Simulation summary

* zincblende CdS (F$\bar{4}$3m): PBEsol+D3(BJ) K$_{0}$ 67 GPa [experiment: CdS (P63mc): bulk modulus = 61.5 GPa]